Al substituting for Sc at the Σ5 (210)[001] symmetric tilt grain boundary in L12 Al3Sc, 0.89 solute atoms per nm² by r²SCAN (remark: not checked against measurements) → segregation energy from the same sort of site in bulk Al3Sc (negative if bound) (most stable site) -0.44 eV